Computed values

Calculations on a Ga atom (bonded to 4 O; 3.88 Å from the defect) at interstitial H (charge -1; as a hydroxyl; nearest metals Zn at 2.4 Å, Zn at 2.4 Å, In at 2.5 Å, Ga at 2.6 Å and In at 2.6 Å) in amorphous InGaZnO4 cooled from the melt at 270 K/ps with LAK on r2SCAN geometries (remark: such values missed their lab check; a learned potential made the glass; metals trap two of the electrons, and in HSE06 such forms are almost never as stable as charge +1) yield a ⁷¹Ga quadrupole coupling C_Q (eQV_zz/h) of -22.6 MHz.